Calculated properties

[DFT-HSE06] alpha-Al2O3 (R-3c), C on Al's site next to Ga on Al's site, charge +2, spin 1/2, about C1 symmetry, nucleus: C with 3 O at 1.28 to 1.30 Å, part of the defect, 2.87 Å from the atom with the most spin: carbon-13 contact hyperfine coupling = -0.08 MHz, b(¹³C) (where A∥ = a + 2b) = 0.79 MHz, Voronoi spin population of the atom = 0.000 electrons
[rev-vdW-DF2] the reaction SiH2I2* → SiH2I* + I* on Ni-terminated δ-Ni2Si(100) (axes b < a < c) precovered with 2.9 CH2CHCH2 per nm², 1.05 nm² cell (remark: this method missed its lab check on clean surfaces' barriers; the barrier may be too high, as the path starts above the reactants' lowest state; the saddle has no imaginary mode on a rigid slab; the layer rearranges into a higher form than its reference, and a lower one may exist; the barrier may be too low, as DFT didn't follow the whole path): transition-state energy relative to the gas-phase reactant = -0.52 eV, TS energy shift, covered minus clean surface, gas-referenced = 1.82 eV
[rev-vdW-DF2] SiCl4 adsorbed on Ru/Si-terminated CsCl-type RuSi(110) precovered with 12.3 F per nm², 0.97 nm² cell (remark: the surface itself rearranges; the layer rearranges into a lower form than its reference; an adsorbed state may be short-lived; the layer has a lower arrangement that the search missed; may include a further rebuilding of the surface): adsorbate net charge from Bader charge analysis = 0.04 e, work function change upon adsorption, ΔΦ = -0.11 eV, upper end of the adsorbate's harmonic vibrational spectrum = 594 1/cm
[r2SCAN+rVV10] bare, distorted (100) surface of cubic TaN, surface Ta atom (bonded to 5 N, and to N of the adsorbate; 0.6 Å below the adsorbate-free surface's top heavy atom; one of 3 alike) beside reacted Sn(NMe2)4 (split into C6H18N3Sn (on Ta) and C2H6N (on Ta)), coverage = 0.65/nm2 (remark: the thin slab distorts; the surface is metastable, as it has a lower form; other products may be lower): min. Ta-N bond distance = 2.16 angstrom, max. Ta-N bond distance = 2.24 angstrom, surface–adsorbate Ta–N bond length = 2.31 angstrom
[TASK] NH₂-treated C dangling bond (Si3 back-bonded) near the SiO₂/4H-SiC interface on the polar faces, 1.0 Å inside 4H-SiC from interface 2, SiO₂/4H-SiC on the (0001̄) C face (remark: one site in one model; one charge is only metastable; a lower structure may be missing; the defect moves or rebonds away from this site; its depth differs with its charge; the same calculation in HSE06 missed its lab check): +2/+1 CTL referenced to the 4H-SiC VBM = -0.74 eV
[RPBE//rev-vdW-DF2] atomic I adsorbed on Ru(0001) precovered with 4.9 I per nm², 1.02 nm² cell (remark: the same calculation in rev-vdW-DF2 missed its lab check on clean surfaces): surface binding energy of the adsorbate, E_b (negative if bound) = -1.75 eV, weakening of adsorption relative to the clean surface (positive if weaker) = 1.23 eV
[r2SCAN on HSE06 geometries] monoclinic ZrO₂ (No. 14), Hf_Zr-N_O, charge +2, spin 1/2, on the O site with 3 Zr at a mean 2.09 Å, about C1 symmetry, nucleus: Zr with 7 O at 2.07 to 2.31 Å, 3.15 Å from the atom with the most spin (remark: the isotropic part lacks core polarization; in a test radical the isotropic part was over 25% off the all-electron value): ⁹¹Zr dipolar hyperfine term T (A∥ = a_iso + 2T) = -1.84 MHz
[ωB97M-V//ωB97X-D3(BJ)] gas-phase reaction Mo(cyclo[CH2CHCHCHCHCHCH])(CO)2 + Si(OH)(OSiH3)3 → MoH(OSi(OSiH3)3)(cyclo[CH2CHCHCHCHCHCH])(CO)2, second reactant: a molecular model of a lone silanol; surface modeled: silica (remark: not checked against measurements; the path may end in a higher isomer of the product): ΔH of reaction at 298 K = -97.2 kJ mol⁻¹, free enthalpy of reaction Δ_rG at 100 °C and 1 bar = -12.9 kJ mol⁻¹, free enthalpy of reaction Δ_rG at 200 °C and 1 bar = 10.5 kJ mol⁻¹, free enthalpy of reaction Δ_rG at 300 °C and 1 bar = 33.8 kJ mol⁻¹, free enthalpy of reaction Δ_rG at 400 °C and 1 bar = 57.0 kJ mol⁻¹